DFT results

Crystal, Case, Method, Calculated band gap [eV]
GaSe, 2D slab, HSE06+D3(BJ), 2.7